First-principles data

DFT-HSE06 predicts that GeSn₄S₅ [R-3m, #166] has a volume of 23.5 Å³ per atom.
DFT-HSE06 gives InBi2AsTa4O16 [P1] a calculated band gap of 3.97 eV.